Simulation summary

HSE gives rhombohedral Rb2CsAsF6 (space group R3, no. 146) a D_calc of 3.812 g/cm3, an avg. NN distance rNN of 2.271 angstrom, a lattice parameter along the a axis of 6.775 angstrom and an average As-site bond length (6 nearest neighbors) of 2.073 angstrom.